{"formula": "N vacancy near the interface of Si3N4 on the polar faces of Al0.25Ga0.75N", "case": "a-Si3N4/Al0.25Ga0.75N(000-1) N-face, interface 2, 5.3 Å into the a-Si3N4, site bonded to 3 Si", "xc": "HSE", "remark": "one site in one model; includes a wider rearrangement of the stack; this method missed its lab check", "+1/-1 trap level above the Al0.25Ga0.75N valence band edge [eV]": 3.72, "(+1/-1) charge transition level below the CBM of Al0.25Ga0.75N [eV]": 0.01, "ε(+1/-1) − E_VBM, a-Si3N4 [eV]": 3.01, "trap depth below the conduction band of amorphous Si3N4, +1/-1 transition [eV]": 1.43}
{"formula": "w-CoO(0001) with a bridging OH density of 5.7 × 10¹⁴ cm⁻² (Co native oxide model)", "case": "H2 adsorbed on a full inhibitor layer of acetic acid (bound by AcOH + OH* → C2H3O2* + H2O; 5.7 per nm²), in-plane cell area 1.40 nm²", "xc": "HSE06-D3(BJ)//r2SCAN+rVV10", "remark": "r2SCAN+rVV10 missed its lab check on layers' densities and losses", "adsorption energy for molecular (undissociated) adsorption, negative if favorable [eV]": -0.10}
{"formula": "O_i in a-Ga2O3", "case": "at a site where it rests at charge 0 as a peroxide ion, with O bonded to Ga at 2.14 Å, Ga at 2.16 Å, and O bonded to Ga at 1.84 Å, Fermi level at the conduction band minimum, against ½O2", "xc": "HISS", "remark": "a learned potential made the glass; not checked against measurements, and a related check on crystals missed; one site in one model", "E_f (q = 0) [eV]": 0.46, "E_f (q = -2) [eV]": -3.93}
{"formula": "amorphous InZnO_x (In/Zn = 5/1)", "case": "11 non-hydroxyl O atoms (those within 4 Å of the defect) at interstitial H (charge +1; as a hydroxyl; nearest metals In at 2.5 Å, In at 2.6 Å, In at 2.7 Å, In at 2.9 Å and In at 3.0 Å)", "xc": "r²SCAN", "remark": "not checked against measurements; a learned potential made the glass; without the cell's charged background, about 0.2 eV higher per unit of positive charge", "site-averaged initial-state O 1s CLBE shift relative to the same sites without the defect [eV]": 0.00}
{"formula": "HfF4 (100)", "case": "reaction Hf(acac)2* + 2 F* → Hf vacancy + HfF2(acac)2(g) at a top Hf atom (originally bonded to 6 F), 1.52 nm² slab cell", "xc": "RPBE//r2SCAN+rVV10", "remark": "not checked against measurements; a state may be metastable", "E_des(etch product) [eV]": -0.02}
{"formula": "CoHfP", "sg": "Pnma", "case": "r2SCAN-relaxed structure, b < a < c", "xc": "HSE", "remark": "its Fermi surface is small, so slight doping could change this greatly", "ballistic conductance per unit area across the (001) plane [×10¹⁵ S/m²]": 0.0323, "ballistic conductance per unit area across the (100) plane [×10¹⁵ S/m²]": 0.0303, "ballistic conductance per unit area across the (010) plane [×10¹⁵ S/m²]": 0.0503, "ballistic conductance per unit area across the (110) plane [×10¹⁵ S/m²]": 0.0466, "ballistic conductance per unit area across the (101) plane [×10¹⁵ S/m²]": 0.0334, "ballistic conductance per unit area across the (011) plane [×10¹⁵ S/m²]": 0.0474}
{"formula": "(111) surface of fcc iridium covered by an ordered oxygen overlayer of one atom per primitive surface cell", "case": "primitive 2D unit cell of the surface", "xc": "r²SCAN", "remark": "not checked against measurements; the layer's order was imposed; the layer has no moiré or disorder to scatter from", "R_inter (fraction of electrons reflected into another band)": 0.36}
{"formula": "gaseous IrCp(C2Me2)(CO)⁻", "case": "doublet, rearranged, anion of: (2-butyne)(carbonyl)(cyclopentadienyl)iridium", "xc": "ωB97X-D3(BJ)", "E_ZPE [eV]": 4.797}
{"formula": "a Si dangling bond (backed by two Si and one Ge) near the interface of HfO2/SiO2 on Si0.75Ge0.25(001) strained to Si", "case": "0.4 Å into the Si0.75Ge0.25 from interface 1, the upper (001) face of Si0.75Ge0.25 against SiO2, total charge 0, reaction: Si• + H2 → Si-H + H", "xc": "HSE06 + transition-state theory with a kT/h prefactor", "remark": "one path at one site in one model; the released atom ends up bonded, not free; this method missed its lab check", "log10(k_forward [s⁻¹]), ZPE included, at 125 °C": -2.0, "log10(k_forward [s⁻¹]), ZPE included, at 400 °C": 4.3}
{"formula": "Pt(110) + 9.2 Cl/nm² (adsorbed on the bare surface)", "case": "reaction HCl(g) → Cl(surface) + 1/2 H2(g), 0.87 nm² slab cell", "xc": "r2SCAN+rVV10", "remark": "this method missed its lab check; its electronic state is in doubt; r2SCAN+rVV10's magnetism here may be an artefact", "mean energy change of the reaction on going from zero to this coverage [eV]": -0.77}
{"formula": "electron-impact cracking of IrO2(OH)2 gas to IrO2(OH)⁺ + OH + 2e⁻", "xc": "CCSD(T)//ωB97X-D3(BJ)", "remark": "not checked against measurements; some of this molecule's thresholds have a large triples correction", "thermodynamic threshold (T = 0 K) [eV]": 11.81}
{"formula": "bilayer α-In2Se3 (tetrahedral sides facing each other) sliding from AcBbA BcCaB to AcBbA CaAbC stacking", "case": "biaxial strain ε = -1%, site order: bottom to top, uppercase = anion", "xc": "optB86b-vdW", "remark": "not checked against measurements", "monolayer 2D elastic constant C11 [N/m]": 70.9, "monolayer 2D elastic constant C12 [N/m]": 30.1}
{"formula": "inward migration of carbon at the stepped (321) surface of molybdenum", "case": "1.8 C/nm², most stable site at depth ≤ 2.15 Å → most stable site at 2.15–4.3 Å depth", "xc": "RPBE on rescaled rev-vdW-DF2 geometries", "effective barrier for the overall process, ZPE not included [eV]": 1.90}
{"formula": "zinc-blende GeSi", "sg": "F-43m", "case": "O on Ge's site, ordered model, neutral, O relaxed off the site, like an interstitial beside a vacancy, 1e20 defects/cm³", "xc": "PBEsol (partly with r2SCAN force constants) + T-matrix and Boltzmann transport", "remark": "the same calculation in r2SCAN missed its lab check; from a small supercell, whose images affect the defect strongly; the real, disordered material conducts heat much less well; sensitive to a small gap between the defect's levels", "average mass-only phonon-defect scattering rate at 0.5 THz [ns⁻¹]": 0.0071, "average mass-only phonon-defect scattering rate at 1 THz [ns⁻¹]": 0.11, "average mass-only phonon-defect scattering rate at 1.5 THz [ns⁻¹]": 0.60, "average mass-only phonon-defect scattering rate at 2 THz [ns⁻¹]": 2.3, "average mass-only phonon-defect scattering rate at 3 THz [ns⁻¹]": 24, "average mass-only phonon-defect scattering rate at 4 THz [ns⁻¹]": 58}
{"formula": "Y substituting for Al at the (01-12) twin boundary in corundum Al2O3", "case": "substituting on the most open Al site, charge 0, one solute atom per 0.98 nm²", "xc": "r²SCAN", "remark": "not checked against measurements", "segregation energy E_seg (zero: solute substituting in bulk Al2O3, negative: bound) [eV]": -1.25}
{"formula": "boron-doped wurtzite Ga0.75Sc0.25N (2.08% of cation sites)", "case": "zero stress, one Ga35Sc12BN48 special quasirandom structure (SQS)", "xc": "HSE", "remark": "the same calculation in r2SCAN+rVV10 missed its lab check", "high-frequency dielectric constant perpendicular to the c axis": 5.32, "extraordinary component of the high-frequency dielectric tensor, E ∥ c": 5.47}
{"formula": "bare cubic TaN(100), distorted", "case": "surface Ta atom (bonded to 5 N, and to 2 C of the adsorbate; 0.6 Å below the adsorbate-free surface's top heavy atom) beside intact adsorbed aniline, coverage 0.65 per nm²", "xc": "RPBE ΔSCF on r2SCAN+rVV10 geometries", "remark": "its lab check passed, but had no case like this; the thin slab distorts; the surface is metastable, as it has a lower form; the slab is probably too thin, so it may be 0.4 eV off; its calibration, in a metal, may not carry over", "tantalum 4f7/2 electron binding energy below the Fermi level after calibration against a single experimental peak [eV]": 23.68}
{"formula": "non-crystalline InGaZnO4 formed by cooling at 3 kelvin per picosecond", "case": "O atom (bonded to 2 In and 1 Zn; 2.51 Å from the defect) at an O vacancy holding two H (charge +2; as one H on metal and a hydroxyl; the missing O was bonded to 2 In and 1 Zn; nearest metals In at 2.1 Å, Zn at 2.1 Å, In at 2.2 Å, Ga at 2.9 Å and Zn at 3.4 Å)", "xc": "r²SCAN", "remark": "such values missed their lab check; a learned potential made the glass; the sign means little, as η is near 1", "¹⁷O quadrupolar coupling constant C_Q [MHz]": -5.31, "EFG asymmetry parameter η": 0.96}
{"formula": "amorphous InZnO_x (In/Zn = 1/3)", "case": "Zn atom (bonded to 5 O at 1.97 to 2.19 Å), pristine structure from quench run 4", "xc": "HSE06 on r2SCAN geometries", "remark": "such values missed their lab check; a learned potential made the glass", "⁶⁷Zn quadrupolar coupling constant C_Q [MHz]": 21.1}
{"formula": "a free-standing (110) film of 4 cation layers cut from rutile (P42/mnm) GeO2", "case": "2×1 cell, with 2 × (O replaced by 2 F) on each face per 36 Å² cell", "xc": "one-shot HSE06 on r2SCAN+rVV10 orbitals and geometries", "remark": "not checked against measurements", "surface energy σ (mean of both faces, relative to the crystal and free HF and H2O at 0 K) [J m-2]": 0.04, "energy relative to the bulk rutile (P42/mnm) phase and free HF and H2O at 0 K [meV per cation]": 12.2, "energy of the exchange reaction between the bare film and HF, evolving H2O, per O replaced by 2 F (negative if exothermic) [eV]": -1.099, "ionisation potential shift relative to the clean slab (measured from the bulk valence band maximum, averaged over the two faces) [eV]": 1.14}
{"formula": "amorphous indium gallium zinc oxide with an atomic ratio of In:Ga:Zn = 2:1:2", "case": "Ga atom (neighbours O at 1.89, 1.90 and 1.91 Å; nearest metal Zn at 3.02 Å; 1.78 Å from the defect) with the most spin in its sphere at an O vacancy (charge +1; the missing O was bonded to 3 In and 1 Ga; nearest metals Ga at 1.8 Å, In at 2.4 Å, In at 2.4 Å, In at 2.5 Å and Ga at 3.6 Å)", "xc": "HSE06 on r2SCAN geometries", "remark": "not checked against measurements; a learned potential made the glass; this method's Ga and In couplings were 30 to 70% too small in two measured radicals; the isotropic part lacks core polarization; this form is never the stable one in HSE06", "isotropic hyperfine coupling a_iso of gallium-69 [MHz]": 2340, "⁶⁹Ga principal HFCC (smallest in magnitude) [MHz]": 2267, "intermediate-magnitude principal value of the ⁶⁹Ga hyperfine tensor [MHz]": 2269, "largest-magnitude principal value of the ⁶⁹Ga hyperfine tensor [MHz]": 2483}
{"formula": "aqueous cleavage of the Sn-O bond of Sn(CH3)(OH)2-OSn(OH)2CH3 (a cluster model of a tin-oxo resist) by HF2⁻ with NH4⁺", "case": "3 additional explicit water molecules, 1 M preassociated etchant, incoming ligand binds to the metal first", "xc": "ωB97M-V/SMD//B3LYP-D4", "remark": "this method missed its lab check; includes the metal's uptake of water; the metal may hold too few waters; forms with a further bridge, which can be much lower, were left out", "electronic energy of the third intermediate relative to the separated reactants (with the bond whole and a new group other than water on the metal) [kJ/mol]": -122.7, "ΔE_elec of TS4 (Sn–O cleavage) vs. separated reactants [kJ mol⁻¹]": -100.6, "product complex (PC) electronic energy relative to infinitely separated reactants [kJ mol⁻¹]": -113.3}
{"formula": "the gas-phase reaction BiMe2(CF3) → BiMe2 + CF3", "xc": "r2SCAN-D4//PBE0-D3(BJ)", "remark": "not checked against measurements", "BDE_298 [kJ mol⁻¹]": 207.0}
{"formula": "Lu4Ni13C4", "sg": "Cmmm", "case": "r2SCAN structure, axes c < a < b", "xc": "r2SCAN + spin-orbit coupling", "product of bulk resistivity and electron mean free path for current along a, with constant mean free path [×10⁻¹⁶ Ω m²]": 25.1, "resistivity–mean free path product for transport along b, constant-λ approximation [×10⁻¹⁶ Ω m²]": 24.8, "c-axis ρ₀λ figure of merit in the constant-mean-free-path approximation [×10⁻¹⁶ Ω m²]": 28.8, "ρ×λ figure of merit (constant mean free path, from the isotropic average of the conductivity tensor) [×10⁻¹⁶ Ω m²]": 26.1}
{"formula": "polar orthorhombic (Pca21) Hf0.5Zr0.5O2 with Ge on 6.25% of the cation sites", "case": "(001) film at 0% biaxial strain, one quasi-random Hf15Zr15Ge2O64 cell", "xc": "r2SCAN+rVV10", "average Bader charge per Ge atom [e]": 2.52, "average Bader charge per Hf atom [e]": 2.73, "average Bader charge per Zr atom [e]": 2.69, "average Bader charge per O atom [e]": -1.35}
{"formula": "iPrOH adsorbed on β-Si3N4(0001) with 6.0 F and 6.0 NH per nm²", "case": "coverage 0.67 per nm², intact", "xc": "r2SCAN+rVV10", "surface distortion energy [eV]": 0.07, "deformation energy of the adsorbate [eV]": 0.01, "adsorbate-surface interaction energy relative to the deformed fragments [eV]": -0.71, "nonlocal dispersion contribution to the adsorption energy [eV]": -0.26}
{"formula": "dissociation of cyclo[CCCH2CHCHCHCHCH]* into cyclo[CCCHCHCHCHCHCH]* and H* on the Si-terminated IrSi(011) surface (axes b < a < c)", "xc": "harmonic transition-state theory on RPBE//rev-vdW-DF2", "remark": "the barrier may be far too high, as the path may not begin at the reactant's lowest pose", "log10(k_1/s⁻¹), forward step, T = 200 °C": 1.2, "log10(k_1/s⁻¹), forward step, T = 300 °C": 3.4, "log10(k_1/s⁻¹), forward step, T = 400 °C": 5.0, "log10 of the reverse rate constant in s⁻¹ at 300 °C, per site at unit coverages": 9.5}
{"formula": "NH2⁻ + GeCl(NH2)2 fragmentation channel in DEA to gaseous GeCl(NH2)3", "xc": "r2SCAN-D4//ωB97X-D3(BJ)", "remark": "not checked against measurements", "thermodynamic threshold (T = 0 K) [eV]": 2.88}
{"formula": "amorphous Si2N2O with 1.7 NH2, 3.4 OH and 3.4 NH per nm²", "case": "band of the O-H stretch of hydrogen-bonded OH bonded to Si (the higher in wavenumber of 2 such; one mode per cell), 1.2 nm² cell", "xc": "rev-vdW-DF2", "remark": "not checked against measurements; one small patch, and a learned potential made the glass", "IR intensity per cell with the field normal to the surface [km/mol]": 11}
{"formula": "aqueous conversion of [Ba(NH3)(H2O)8]²⁺ (capped square antiprismatic, singlet) to [Ba(NH3)(H2O)7]²⁺ (dodecahedral, singlet)", "case": "H₂O(l) used to balance the equation", "xc": "ωB97M-V/SMD//B3LYP-D4 with 12 explicit outer waters and a learned potential's vibrations", "remark": "not checked against measurements; unsure by about 10 kJ/mol", "standard Gibbs energy difference (products − reactants) at 25 °C [kJ mol⁻¹]": 3.0}
{"formula": "OH⁻ + SnF2 fragmentation channel in DEA to gaseous SnF2(OH)", "xc": "r2SCAN-D4//ωB97X-D3(BJ)", "remark": "not checked against measurements", "thermodynamic threshold (T = 0 K) [eV]": 0.10}
{"formula": "ScAl3", "sg": "Pm-3m", "case": "free-standing (100) nanofilm (thickness 0.61 nm), 3 atomic layers, Al-terminated on both sides, ordered F adlayer of 6 atoms/nm² on the top surface, T = 300 K, transport along [010], projected onto atomic spheres", "xc": "r²SCAN", "ballistic conductance projected onto the F adsorbate, normalized to the total [%]": 4.3, "layer-resolved ballistic conductance fraction (layer 1 from the top, Al plane) [%]": 17.3, "ballistic conductance projected onto layer 2 from the top (Al + Sc), normalized to the total [%]": 51.7, "layer-resolved ballistic conductance fraction (layer 3 from the top, Al plane) [%]": 26.7}